{"compound": "ZrPt2Cu", "space_group": "I4/mmm", "method": "r2SCAN meta-GGA", "electronic density of states near the Fermi level (within about 0.2 eV) [states/eV per atom]": 0.381, "mean carrier speed at the Fermi energy [10⁵ m/s]": 5.652}